V₂ZnMgBaO₈ (#45) was studied in DFT-HSE06, where its calculated Eg (direct) equals 4.84 eV and its bandgap calculated with spin–orbit coupling (SOC) equals 4.80 eV.

Within DFT-HSE06, SrCaMgSbP (Cmc21) is found to have a calculated Eg (direct) of 1.64 eV, a bandgap calculated with spin–orbit coupling (SOC) of 1.40 eV and a calculated smallest direct gap including spin–orbit coupling (SOC) of 1.52 eV.